DFT results

Q: What does r2SCAN-D4//ωB97X-D3(BJ) give for the gas-phase dissociative ionization e⁻ + C2HCl3 → CCl2CCl + H⁺ + 2 e⁻ (parent molecule: trichloroethylene)?
A: The thermochemical threshold energy at 0 K is 18.06 eV.

Q: What does ωB97M-V//ωB97X-D3(BJ) give for the gas-phase reaction GeBr3⁻ → GeBr2 + Br⁻ (remark: not checked against measurements)?
A: The dissociation energy at 0 K is 2.01 eV.

Q: What does RPBE + dilute-defect thermodynamics give for Ru2Si in #62 (0.2 at.% Si-rich) (remark: the same calculation in r2SCAN missed its lab check on diffusion in compounds; a lower path may exist)?
A: The effective activation energy at 300 °C of diffusion by the Ru antisite-vacancy pair, formation plus migration (along a) is 8.12 eV, the effective activation energy at 300 °C of diffusion by the Si antisite-vacancy pair, formation plus migration (along a) is 2.18 eV, the effective activation energy at 300 °C of diffusion by the divacancy, formation plus migration (along a) is 5.49 eV, the effective activation energy at 300 °C of diffusion by the Ru interstitial, formation plus migration (along a) is 4.82 eV and the effective activation energy at 300 °C of diffusion by the Si interstitial, formation plus migration (along a) is 3.07 eV.

Q: What does r2SCAN-D4//ωB97X-D3(BJ) give for the gas-phase reaction CH3C(O)OH + cyclo[CH2SiH2CH2SiH2] → CH3SiH2CH2SiH2OC(CH3)O (second reactant: a molecular model of a carbosilane ring of two Si; surface modeled: a low-k organosilicate) (remark: not checked against measurements)?
A: The reaction enthalpy at 298 K is -174.7 kJ/mol.

Task: estimate the r2SCAN-D4/SMD//B3LYP-D4 with no outer waters result for [MoO4]2- + H2O2 = [MoO3(O2)]2- + H2O (aqueous) (ligand, in any protonation state: peroxide) (remark: not checked against measurements, and ωB97M-V/SMD's mean absolute error on binding constants is 8.1 log units).
Answer: log10 of the equilibrium constant at 25 °C 3.7

Q: What does DD-PBE0 on HSE06 geometries give for a substitutional Cu impurity in cubic diamond (carbon) (charge -1, spin 1, about C2v symmetry, nucleus: Cu with 8 C at 1.76 to 2.49 Å, part of the defect and with the most spin) (remark: not checked against measurements)?
A: The quadrupole coupling eQVzz/h of ⁶³Cu is 108 MHz.

Task: estimate the RPBE result for the hop of a single Ni impurity into an adjacent W vacancy in tungsten in #229 (jump distance 2.74 Å, fractional displacement (0.5, 0.5, 0.5)) (remark: not checked against measurements; not relaxed in its magnetic state).
Answer: energy barrier 0.68 eV

Q: What does ωB97X-D3(BJ) give for gaseous GaMe(OH) (name: hydroxo(methyl)gallium)?
A: The zero-point energy is 1.322 eV, the lowest harmonic wavenumber is 22 cm-1 and the highest harmonic wavenumber is 3912 cm-1.

Q: What does r2SCAN + harmonic transition-state theory give for an O vacancy near the interface of SiO2 on the polar faces of 4H-SiC (5.2 Å into the amorphous SiO2 from interface 1, the Si face, (0001), of 4H-SiC against SiO2, total charge 0, reaction: Si-Si + H2O → Si-OH + H-Si) (remark: one path at one site in one model; only H's modes are counted, with one too many at the saddle; no tunnelling; not checked against measurements)?
A: The kinetic isotope effect on the forward rate, hydrogen over deuterium (at 125 °C) is 2.3, the kinetic isotope effect on the forward rate, hydrogen over deuterium (at 400 °C) is 1.5, the kinetic isotope effect on the reverse rate, hydrogen over deuterium (at 125 °C) is 1.2 and the kinetic isotope effect on the reverse rate, hydrogen over deuterium (at 400 °C) is 1.0.

Task: estimate the HSE06//r2SCAN+rVV10 result for the reaction HBr(g) → HBr(surface, split or whole) on originally adsorbate-free (111) facet of bixbyite In2O3 after an uptake of 5.1 HBr per nm² (A = 1.78 nm² per surface cell) (remark: not checked against measurements; a rebuilt layer, which a real surface needn't reach).
Answer: mean reaction energy (from zero up to this coverage) -1.73 eV and mean reaction energy (from 3.4 per nm² up to this coverage) -1.25 eV

Task: estimate the r2SCAN-D4/SMD//B3LYP-D4 result for the aqueous cleavage of the Si-O bond of Si(OH)2(O⁻)-OSiH3 (a cluster model of SiO2 in an alkali) by water (helped by H3PO4) (with 3 extra explicit water molecules and 1 M etchant, via an associative route) (remark: this method missed its lab check).
Answer: Gibbs energy barrier at 25 °C (largest rise from the reactants or any minimum reached first) 61.2 kJ/mol and log10 of the Eyring rate per bond in s⁻¹ (25 °C, 1 mol/L of etchant) 2.1

Q: What does scalar-relativistic CCSD(T) give for the Ge–Zr pair (neutral atoms, isolated) (lowest-lying state found, measured from the free-atom dissociation limit) (remark: not checked against measurements; less sure, as one determinant describes the pair poorly)?
A: The interaction energy (1.4 Å apart) is 27.29 eV.

Task: estimate the ωB97M-V//ωB97X-D3(BJ) result for the gas-phase dissociation CF3CH2CHF2⁻ (rearranged) → CHF2CHCF3⁻ + H (parent molecule: 1,1,1,3,3-pentafluoropropane) (remark: not checked against measurements; the ion is at best metastable).
Answer: dissociation energy at 0 K 1.57 eV

Task: estimate the PBEsol result for the step edge parallel to [1-10] between (110) terraces of copper in #225 (unreconstructed monolayer-high step modeled by a (3 3 -1) vicinal slab with 5.3 Å terraces, at the Cu site having 9 neighbors within a radius of 3.03 Å).
Answer: outward displacement from the bulk site (normal to the vicinal surface) -0.01 Å, mean change in its bond lengths from the bulk -0.6 % and centre of its occupied d states (relative to the Fermi level) -2.56 eV

Q: What does transition-state theory on r2SCAN+rVV10 (no better than guessing on published processes) give for the initial uptake of tricarbonyl(trimethylenemethane)ruthenium after the inhibitor aniline (100 Pa; a full layer wherever it stays) on clean Ru(0001) vs. amorphous SiO2 with 4.1 OH/nm² (under 10 Pa of precursor) (remark: this method missed its lab check on sticking probabilities; first steps on ideal surfaces, not a film's selectivity; one patch of a glass that a learned potential made; the reference surface relaxed to a lower form; the slab has a lower form; this approach missed its lab check on selectivity; uptake on Ru(0001) may be too high)?
A: The log10 of the uptake rate on Ru(0001) over that on SiO2 (150 °C) is 7.6.

Task: estimate the CCSD(T)//ωB97X-D3(BJ) result for gaseous BiOF (name: fluorooxobismuth) (remark: not checked against measurements).
Answer: vertical ionization energy 10.54 eV, adiabatic ionization energy 10.07 eV, vertical electron affinity 1.43 eV, adiabatic electron affinity 1.70 eV and anion vertical detachment energy 1.71 eV

Q: What does r2SCAN give for the asymmetric 78° grain boundary (1 -2 11)/(6 1 -11) in Os2Al3-type Ru2Al3?
A: The excess volume per area is 0.32 Å, the shortest Al-Al distance is 2.51 Å, the shortest Al-Ru distance is 2.36 Å and the shortest Ru-Ru distance is 2.56 Å.

Q: What does LAK on r2SCAN geometries give for an O atom (bonded to 2 In and 1 Ga; 3.70 Å from the defect) at an O vacancy (charge +2; the missing O was bonded to 2 In and 1 Ga; nearest metals In at 2.4 Å, Ga at 2.6 Å, Ga at 2.8 Å, In at 3.0 Å and Ga at 3.2 Å) in amorphous In-Ga-Zn oxide (In:Ga:Zn = 1:2:1) (remark: such values missed their lab check; a learned potential made the glass)?
A: The quadrupole coupling C_Q of ¹⁷O is 3.84 MHz.

Q: What does CCSD(T) with measured sublimation enthalpies give for the reaction MoO2(acac)2(g) + 9 H2(g) → Mo(s) + 5 C2H4(g) + 6 H2O(g) (acac: acetylacetonate)?
A: The reaction enthalpy at 298 K is 0.08 eV.

Q: What does PBEsol + Boltzmann transport with a constant mean free path give for Hf2Hg in I4/mmm (r2SCAN structure) (remark: not checked against measurements; the lattice has imaginary phonons at 295 K in one or more functionals)?
A: The transverse orbital magnetoresistance Δρ/ρ (averaged over three axes, with field times mean free path at 100 T nm) is 0.68 %, the transverse orbital magnetoresistance Δρ/ρ (averaged over three axes, with field times mean free path at 1000 T nm) is 28 %, the longitudinal orbital magnetoresistance Δρ/ρ (averaged over three axes, with field times mean free path at 100 T nm) is 0.25 % and the longitudinal orbital magnetoresistance Δρ/ρ (averaged over three axes, with field times mean free path at 1000 T nm) is 8.6 %.

Q: What does r2SCAN+rVV10 give for a shorted MIM capacitor with a wurtzite AlN(0001) layer and LaNiO3(001) electrodes (NiO2 termination) (8 cation planes thick, cubic perovskite LaNiO3 strained to fit the film, single domain, at the interface that the polarization points toward) (remark: not checked against measurements; an electrode reconstructed; an interface reacted)?
A: The areal density of contacts from the film's Al to the electrode's O is 12.0 per nm², the shortest length of contacts from the film's Al to the electrode's O is 1.81 Å, the mean length of contacts from the film's Al to the electrode's O is 1.84 Å, the areal density of contacts from the film's Al to the electrode's Ni is 14.4 per nm², the shortest length of contacts from the film's Al to the electrode's Ni is 2.47 Å and the mean length of contacts from the film's Al to the electrode's Ni is 2.62 Å.

Task: estimate the PBEsol (partly with r2SCAN force constants) + T-matrix and Boltzmann transport result for Sn on the Hf site in monoclinic hafnium oxide in #14 (defect charge q = 0, orientation-averaged) (remark: the same calculation in r2SCAN missed its lab check; the host's anharmonic force constants fit less well than usual).
Answer: lattice thermal conductivity at 300 K (1e17 defects/cm³) 13.1 W/(m K), lattice thermal conductivity at 300 K (1e18 defects/cm³) 13.1 W/(m K), lattice thermal conductivity at 300 K (1e19 defects/cm³) 13.1 W/(m K), lattice thermal conductivity at 300 K (1e20 defects/cm³) 12.5 W/(m K) and lattice thermal conductivity at 300 K (1e21 defects/cm³) 9.53 W/(m K)

Task: estimate the rev-vdW-DF2 result for acetic acid adsorbed on TiN(111), with a full layer of O in the places of the next N (undissociated, 1.08 molecules/nm²) (remark: an idealized termination; at best metastable, as a reacted form is lower in r2SCAN+rVV10; a bond of the surface opens).
Answer: shortest bond from adsorbate O to surface Ti 2.00 Å

Task: estimate the rev-vdW-DF2//r2SCAN+rVV10 result for N2O adsorbed on bare Si0.5Ge0.5(100), with buckled dimers (p(2×2)) (coverage 0.82 per nm², intact) (remark: the same calculation in r2SCAN+rVV10 missed its lab check; one random arrangement of the alloy; at best metastable, as a reacted form is lower in r2SCAN+rVV10).
Answer: adsorption energy (negative if bound) -0.23 eV